Computed values

compound & case & functional & remark & log10 of the uptake rate on Cu(111) over that on SiOCH (250 °C) \\
\hline
bare Cu(111) vs. methylated amorphous SiO$_2$ standing in for SiOCH, σ(Si-CH$_3$) = 2.8 nm⁻², σ(OH) = 1.4 nm⁻² & initial uptake of bis(ethylcyclopentadienyl)ruthenium after the inhibitor CF3COOH (100 Pa; a layer with a one-molecule gap in each cell wherever it stays), precursor pressure of 10 Pa & transition-state theory on rev-vdW-DF2//r²SCAN+rVV10 (no better than guessing on published processes) & this method missed its lab check on sticking probabilities; first steps on ideal surfaces, not a film's selectivity; one patch of a glass that a learned potential made; the slab may have a lower form; this approach missed its lab check on selectivity; uptake on Cu(111) is rough; uptake on SiOCH may be too high & 7.3 \\